DFT results

1. tetragonal Ba2Nb5O9 [P4/mmm], V_O^{0}: r²SCAN ΔM_tot per vacancy 0.00 μ_B
2. rhombohedral Sr2IrZn [R3m], (0001) surface: RPA, on RPBE's structures CO adsorption energy (RPA) -0.79 eV
3. BaTa2O6 [Pmc21]: HSE net spin moment 0.00 μB/atom
4. orthorhombic Mg2HgS3 [Cmc21]: r²SCAN E_form -1.17 eV atom⁻¹
5. La2Ni2O5 [C2/c], (101) surface: r²SCAN VBM depth below vacuum 3.85 eV
6. hexagonal GdZnGe [P63/mmc]: r²SCAN net spin moment 0.00 μB/atom
7. orthorhombic YMn2B6 [Immm], (121) surface, ISPIN = 1: r²SCAN work function φ 4.42 eV
8. tetragonal chalcocite (copper(I) sulfide), (102) surface: the study of adsorption in HSE06+D4 (starting from r2SCAN's structures) energy change on carbon adsorption using the HSE06 hybrid functional with Grimme's D4 dispersion 4.72 eV
9. tetragonal BaGa2I6 [P42/m], (110) surface: r2SCAN+rVV10 surface formation energy 0.20 J/m2
10. Sc5Ga2Sb [I4/mcm]: r²SCAN theoretical E_g 0.00 eV
11. tetragonal Li2TmPd2 [I4/mmm], (001) surface: r²SCAN surface formation energy 0.43 J/m2
12. rhombohedral Cu4Al3 [R-3]: r²SCAN majority-minus-minority spin polarisation of the current 0.00 %, smallest principal plasma frequency 5.85 eV, largest plasma energy ħω_p along any direction 6.09 eV, resistivity × mean free path (ρλ) 15.9 10⁻¹⁶ Ω m², ρλ along the best axis 15.7 10⁻¹⁶ Ω m², (ρλ)_max (worst axis) 16.4 10⁻¹⁶ Ω m²